Calculated properties

compound  symmetry  functional  highest infrared-active longitudinal optical mode frequency [1/cm]
C8H4O4Sn  C2  r2SCAN and r2SCAN+rVV10  3208
stibioclaudetite (SbAsO3)  P21/c  r2SCAN and r2SCAN+rVV10  811
Cu₃NbTe₃Se  R3m  r2SCAN and r2SCAN+rVV10  303
SrLa₅F₁₇  P1  r2SCAN meta-GGA  458
tungsten oxide tetrafluoride  I4  r2SCAN and r2SCAN+rVV10  1032
Ba₃Ca₃As₄P₂  P6̄2m  r2SCAN and r2SCAN+rVV10  243
AgBiP2Se6  R-3  r2SCAN and r2SCAN+rVV10  454
La₂SF₄  P4₂/mnm  r2SCAN meta-GGA  403
CdV₂(P₂O₇)₂  P1̄  r2SCAN+U and HSE06  1311
strontium thioaluminate  Fddd  r2SCAN meta-GGA  526
Ba₂Ni₇F₁₈  P1̄  r2SCAN+U and HSE06  550
Ca₆GaN₅  P6₃/mcm  r2SCAN meta-GGA  716
MgCdSn₂P₄  I4̄  r2SCAN and r2SCAN+rVV10  377
Zr₂Pd₂AlSb  I4̄2d  r2SCAN meta-GGA  284
rubidium guanidinate  Pnma  r2SCAN and r2SCAN+rVV10  3463
AgAlSiSe₄  I4̄  r2SCAN and r2SCAN+rVV10  436